Calculated properties

HSE06 predicts that C4H8ClNO2S (P21/c) has a calculated minimum direct energy gap of 4.57 eV and a calculated Eg^SOC of 4.56 eV.

HSE06 predicts that Rb4HCl3 (Cmmm) has a calculated minimum direct energy gap of 4.99 eV and a calculated Eg^SOC of 4.78 eV.